Task: estimate the r2SCAN+rVV10 result for C4H20B20Te4 [P-1].
Answer: mean Bader charge (C) -1.61 e, mean Bader charge (H) -0.60 e, mean Bader charge (B) 0.84 e and mean Bader charge (Te) 0.40 e